DFT results

a vacuum-separated HfO<sub>2</sub> (011) slab containing 8 cation planes and constructed from the non-centrosymmetric orthorhombic structure (space group Pca2_1) (bulk P ∥ c, 1×2 cell, 3 × [OH⁻(ads) on the +P face, H⁺(ads) on the −P face] per 74 Å² cell) was studied in r2SCAN+rVV10 (remark: not checked against measurements; includes the effect of the field from its faces' net charge; it may have no barrier to the lower form; only metastable), where its excess stress per face along the cell's 5.22 Å edge (positive if tensile) equals -1.36 N/m, its excess stress per face perpendicular to the cell's 5.22 Å edge (positive if tensile) equals 2.30 N/m and its magnitude of the shear excess stress per face along the cell's 5.22 Å edge equals 0.43 N/m.

Within ωB97M-V/SMD//B3LYP-D4, the aqueous oxidation of the Si-Sb bond of SiH2(OH)-SbH2 (a cluster model of antimony-doped silicon) by peracetic acid with HF (3 extra waters included explicitly, relative to the preassociated etchant at 1 M, single-step oxidation path) (remark: this method missed its lab check) is found to have a Gibbs energy barrier at 25 °C (largest rise from the reactants or any minimum reached first) of 76.4 kJ/mol and a log10 of the Eyring rate per bond in s⁻¹ (25 °C, 1 mol/L of preassociated etchant) of -0.6.

In in place of one Si atom 2.6 Å below the Si/Ti-terminated Ti5Si3(0001) surface was studied in rev-vdW-DF2 (remark: this method missed its lab check on pure metals; reference state: run without spin, though it may be magnetic), where its segregation energy (from the like site 5.1 Å deep, negative if this site is favored) equals -0.07 eV.

Within r2SCAN-D4//ωB97X-D3(BJ), the gas-phase dissociative electron attachment e⁻ + Sb(NEtMe)2(OH) → Sb(NEtMe)(OH) + NEtMe⁻ (remark: not checked against measurements) is found to have a thermochemical threshold energy at 0 K of 1.66 eV.

Within HSE06 ΔSCF on r2SCAN+rVV10 geometries, an N atom (in C9H17N2Zr; bonded to 2 C and Zr; accepting an H bond from O; one of 2 alike) of the adsorbed product of the step O-H* + ZrCp(NMe2)3 → O-Zr(C5H5)(NMe2)2* + HNMe2 on (0001) face of hexagonal-phase La<sub>2</sub>O<sub>3</sub> after hydroxylation, with OH at an areal density of 10.0 nm⁻² (adsorbed at an areal density of 0.83/nm²) (remark: not checked against measurements; one of several forms of this termination; the surface is metastable, as it has a lower form; the product may have lower forms; a little less sure, as it converged slowly) is found to have a core-level N 1s binding-energy shift (relative to N bonded to 2 C and Zr in gaseous ZrCp(NMe2)3, a mean over 3 such atoms) of -1.70 eV.

Within r2SCAN+rVV10, Ti_6 cluster on monolayer MoTe<sub>2</sub> (lowest-energy 2D structure, lying flat) (remark: the flat form isn't level) is found to have a shortest Ti-Ti distance within the cluster of 2.49 Å, a shortest distance to a surface Te atom of 2.61 Å, a net Bader charge on the cluster of 3.19 e, a net Hirshfeld spin moment on the cluster of 2.1 μB and an adhesion energy against the free cluster frozen in this shape (positive if bound) of 7.30 eV.

Within r2SCAN+rVV10, the reaction O-H* + SiBr4 → O-SiBr3* + HBr (first ligand exchange) on hydroxylated α-Al2O3(0001), with 15.3 bridging OH per nm² (1.37 nm² cell) is found to have a length of the new Si-O bond in the product of 1.58 Å.

S on C's site next to vanadium (V, which isn't a vacancy) on Si's site in 4H-SiC (space group P63mc) (4H polytype, charge +1, spin 1, on the quasi-cubic site of C and the quasi-cubic site of Si, about C3v symmetry, nucleus: C with 3 Si at 1.84 to 1.85 Å and 1 V at 1.98 Å, 1.98 Å from the atom with the most spin, mean of 3 alike) was studied in HSE06, where its isotropic ¹³C hyperfine coupling a equals -10.7 MHz, its axial ¹³C hyperfine coupling b (A∥ = a + 2b) equals 1.55 MHz, its net spin on the atom (in its Voronoi cell) equals 0.001 electrons, its net s spin on the atom (in its PAW sphere) equals -0.003 electrons and its net p spin on the atom (in its PAW sphere) equals -0.015 electrons.

A nearest-neighbor B<sub>Al</sub>–V<sub>N</sub> pair in aluminium nitride (AlN) (net magnetization 1 μB (q = +2), 0 μB (q = +1)) was studied in r²SCAN (remark: such values missed their lab check), where its relaxation energy (charge +2, from the geometry of charge +1) equals 1.04 eV, its Huang Rhys factor (charge +2, from the geometry of charge +1) equals 26, its effective phonon energy (charge +2, along the +2/+1 configuration coordinate) equals 35 meV, its relaxation energy (charge +1, from the geometry of charge +2) equals 1.15 eV, its Huang Rhys factor (charge +1, from the geometry of charge +2) equals 24 and its effective phonon energy (charge +1, along the +2/+1 configuration coordinate) equals 43 meV.

Within LAK on r2SCAN geometries, an In atom (bonded to 5 O; to 6 O without the defect; 2.69 Å from the defect) at an O vacancy holding two H (charge +2; as one H on metal and a hydroxyl; the missing O was bonded to 2 In and 1 Ga; nearest metals Ga at 1.8 Å, In at 2.3 Å, In at 2.4 Å, Zn at 3.4 Å and Zn at 3.7 Å) in amorphous InGaZnO_x (In/Ga/Zn molar ratio 5/1/6) (remark: such values missed their lab check, which had only other elements; a learned potential made the glass) is found to have a quadrupole coupling C_Q of ¹¹⁵In of 124 MHz.

An ordered monolayer of the carboxylic acid C3H6O2 (R-COOH → RCOO* + ½ H2, R = ethyl) on clean Ta(110) (surface density 3.72 molecules per nm², 2 in each cell) was studied in BEEF-vdW on rev-vdW-DF2 geometries (remark: not checked against measurements), where its work function of the uncoated surface equals 5.01 eV.

Within r2SCAN+rVV10, the etch step (*Si)GeCl3 + Cl(g) → *Si• + GeCl4(g) (Cl• breaking the last Ge-Si back bond, from the Ge side; once the site has reacted with 2 Cl2) on Si0.5Ge0.5(100)-(2×1), with one Cl on each dimer atom (at a site where one Ge atom starts bonded to Cl at 2.17, Cl at 2.17, Cl at 2.17, Si at 2.52 Å, 1.22 nm² cell) (remark: not checked against measurements; includes the strain of a crowded layer; its electronic state is in doubt; one random arrangement of the alloy) is found to have a desorption energy of the gaseous product of 0.33 eV.

hydrolytic cleavage of the silicon–oxygen bond of the SiO<sub>2</sub> model compound Si(OSiH<sub>3</sub>)<sub>2</sub>(OH)-OH by H<sub>3</sub>O⁺ in aqueous acid (3 extra explicit H2O, [etchant] = 1 M, associative pathway) was studied in ωB97M-V/C-PCM//B3LYP-D4 (remark: this method missed its lab check; the change with temperature is unreliable; probably too high, as the hydronium must stay beside the bond), where its log10 of the Eyring rate per bond in s⁻¹ (80 °C, 1 mol/L of etchant) equals 0.8 and its log10 of the Eyring rate per bond in s⁻¹ (160 °C, 1 mol/L of etchant) equals 1.3.

Si on Mo's site beside a vacancy of S in free-standing monolayer 2H-MoS2 was studied in r2SCAN+rVV10, where its most stable charge with Fermi level in mid gap equals 0.00 e.

Within LAK on r2SCAN geometries, an In atom (neighbours O at 2.07, 2.15, 2.22 and 2.23 Å; nearest metal Zn at 3.12 Å; 2.8 Å from the defect) with the most spin in its sphere at an O vacancy holding one H (charge 0; as H on metal; the missing O was bonded to 3 In; nearest metals In at 2.0 Å, In at 2.3 Å, Zn at 2.8 Å, In at 2.8 Å and Zn at 3.2 Å) in amorphous In-Zn oxide (In:Zn = 1:1) (remark: not checked against measurements; a learned potential made the glass; it may ionize in a larger cell; the isotropic part lacks core polarization; this form is never the stable one in HSE06) is found to have an isotropic ¹¹⁵In hyperfine coupling of 3048 MHz, a principal ¹¹⁵In hyperfine value (smallest in size) of 2975 MHz, a principal ¹¹⁵In hyperfine value (middle in size) of 2986 MHz and a principal ¹¹⁵In hyperfine value (largest in size) of 3183 MHz.

the aqueous [Sb(H<sub>2</sub>PO<sub>4</sub>)(OH)<sub>5</sub>]⁻ ion (octahedral, singlet, ligand bound by 1 phosphoryl O, protonated at phosphoryl O ×2; ligand, in any protonation state: phosphate) was studied in B3LYP-D4/C-PCM with no outer waters, where its bond length from Sb to the ligand's phosphoryl O equals 2.080 Å, its shortest bond length from Sb to hydroxide equals 1.988 Å and its longest bond length from Sb to hydroxide equals 2.038 Å.